DFT results

Sc2ZrTe4 (space group P2_1/m, no. 11)
functional: GGA-PBEsol
bulk modulus: 52 GPa

La2Ir (space group R-3m, no. 166), (0001) face
functional: r2SCAN meta-GGA
work function: 2.60 eV

Ag2BeSnO4 (space group I-4, no. 82)
functional: r2SCAN meta-GGA
electronic permittivity by r2SCAN: 5.47

K3LiMgAlSbAs2 (space group Ibam, no. 72)
functional: r2SCAN+rVV10
magnetic moment: 0.00 μB per atom

Ba2La5Cu10Au2 (space group R-3m, no. 166)
functional: r2SCAN meta-GGA
density: 7.17 g/cm³
cohesive energy: 3.95 eV/atom
states at Fermi level: 0.696 per eV per atom

CsNa2P11 (space group P21)
functional: r2SCAN meta-GGA
density: 2.24 g/cm³
cohesive energy: 3.21 eV/atom

VW2B4 (space group Immm, no. 71), (0 1 7) face
functional: r2SCAN meta-GGA
surface energy: 2.76 J/m²

BaTiTeO6 (space group P312, no. 149)
functional: an optimally tuned hybrid (PBE-based, with a spin-orbit correction)
theoretical excess of the least direct gap over the band gap, by the optimally tuned hybrid: 0.00 eV